Computed values

MoSeTe, free-standing 2D crystal | SevenNet-0 (machine-learned potential) | lowest optical phonon frequency at Γ (imaginary shown as negative): 92.42 1/cm
wurtzite GaAs [P63mc] | PBEsol | lowest optical phonon frequency at Γ (imaginary shown as negative): 55.87 1/cm
HfTiSi4 [Amm2] | SevenNet-0 (machine-learned potential) | G_H: 45.16 GPa | isotropic Young's modulus in the Voigt–Reuss–Hill (VRH) scheme: 121.5 GPa
MgSnO2 [P4mm] | PBE+D3(BJ) | calculated bandgap: 1.46 eV
Sn2Ge3Si3 [Cm] | GFN1-xTB (tight binding) | V/N: 25.1 Å³ per atom
KAs4O6I [P6/mmm], +1.5% biaxial strain in the (0001) plane | PBE | lattice strain perpendicular to the (0001) planes: -0.940 %
tetragonal BaTiO3 [P4mm], -1% biaxial strain in the (001) plane | PBEsol | low-frequency dielectric constant: 232.6 [experiment: unstrained BaTiO3 (P4mm): static permittivity 1700 (poled ceramic)]
Ta5TiC2N4 [Cm] | PBE | V/N: 11.7 Å³ per atom
CdZn2Se3 [P3m1] | LDA | G_H: 24.13 GPa | isotropic Young's modulus in the Voigt–Reuss–Hill (VRH) scheme: 64.46 GPa | elastic stiffness constant C11: 101.2 GPa | elastic stiffness constant C12: 47.00 GPa | elastic stiffness constant C13: 43.71 GPa
SnSi3 [P-4m2] | PBEsol | elastic stiffness constant C44: 56.21 GPa
WTeReO9 [P3m1] | r2SCAN (remark: doubtful: it includes the strain energy of another functional's geometry) | ΔH_f: -1.54 eV/atom
α-SrSi2 | PBE | lowest optical phonon frequency at Γ (imaginary shown as negative): 61.80 1/cm
HfTi2Nb2N5 [R3m], uniaxial [0001] strain of -2% | PBE | cell parameter a: 3.109 Å | lattice parameter c: 37.35 Å | theoretical density: 8.443 g cm⁻³ | average distance from each atom to its closest neighbor: 2.177 Å | shortest Nb–neighbor distance in the first coordination shell: 2.196 Å | distance from Nb to its farthest first-shell neighbor: 2.217 Å
AlAs [P63/mmc], P = 2 GPa | rev-vdW-DF2 | cell parameter a: 4.099 Å | lattice parameter c: 6.436 Å | theoretical density: 3.614 g cm⁻³ | average distance from each atom to its closest neighbor: 2.367 Å | average distance from the As site to its 3 nearest neighbors: 2.367 Å [experiment: AlAs (F-43m) at ambient pressure: density 3.7 g/cm³]
Al2Se3 [R-3c], using the Al2S3 cell parameters | HSE06@PBE | calculated E_g^dir: 2.823 eV [experiment: unstrained Al2Se3 (defect wurtzite, P63mc): band gap 3.1 eV (300 K)]
CsCl-type IrAl | PBEsol (remark: doubtful) | mean density of states in a window of roughly ±0.2 eV centred on E_F: 0.236 states/eV per atom